CdMg2O4Zn in Pm, no. 6, +1.6% biaxial strain in the (001) plane
functional: PBEsol+D3
computed smallest direct gap: 1.178 eV

Ge3Si in R3m, no. 160
functional: GFN1-xTB (tight binding)
lowest optical phonon at the zone centre (negative if imaginary): 57.34 cm⁻¹

S2SeSn4Te in C2/m, no. 12, +1% biaxial strain in the (100) plane
functional: optB88-vdW
volume: 27.8 Å³/atom

P4TeTi2 in P-6m2, no. 187
functional: PET-OMAD-S (machine-learned potential)
shear modulus (Hill average): 11.61 GPa
Young's modulus (Hill average): 33.08 GPa
elastic constant C11: 101.0 GPa
elastic constant C12: 93.24 GPa
elastic constant C13: 17.08 GPa
elastic constant C33: 198.1 GPa

SiSn in F-43m, no. 216
functional: MS2
hole mass (harmonic mean over directions): 0.141 m_e

La2NiS6Si in P4/mmm, no. 123, at 10 GPa
functional: PBEsol
computed band gap: 0.00 eV

Cu2InKO4 in Amm2, no. 38
functional: revTPSS
computed band gap: 0.00 eV

CoRuSi2 in P2_1, no. 4, +2.4% shear strain between [010] and [100]
functional: PBEsol
mean distance to the nearest neighbour: 2.323 Å
shortest distance from Co to its first shell of neighbours: 2.298 Å
longest distance from Co to its first shell of neighbours: 2.862 Å

GeO6Si2 in C222, no. 21, -2% uniaxial strain along [001]
functional: PBE
lattice constant a: 5.234 Å
lattice constant b: 9.234 Å
lattice constant c: 5.610 Å
density: 2.753 g/cm³
mean distance to the nearest neighbour: 1.646 Å
mean transverse strain: 0.867 %

HfLa2O6Pb in R-3, no. 148, at 2 GPa
functional: MACE-MPA-0 (machine-learned potential)
volume: 16.3 Å³/atom

Mg3O5Zn2 in C2/m, no. 12, +3% uniaxial strain along [001], other dimensions held
functional: rigid-ion Morse (force field)
energy relative to the unstrained cell: 8.312 meV/atom
uniaxial stress, positive in tension: 9.357 GPa

Gd2Ru3Fe3Si4 in P2/m
functional: PET-OMat-S (machine-learned potential)
energy of formation: -0.57 eV/atom

FeSn8Zn in C222, no. 21
functional: PET-OMat-S (machine-learned potential)
volume: 24.1 Å³/atom

BReTa in Fmmm, no. 69
functional: PBEsol
density of states within about 0.2 eV of the Fermi level: 0.603 states/eV per atom

MgO in Fm-3m, no. 225, +3% biaxial strain in the (001) plane, other dimensions held
functional: rigid-ion Morse (force field)
energy relative to the unstrained cell: 18.87 meV/atom
mean in-plane stress, positive in tension: 9.632 GPa

InGaTe2 in I222, +1% biaxial strain in the (010) plane
functional: PBEsol
volume: 28.9 Å³/atom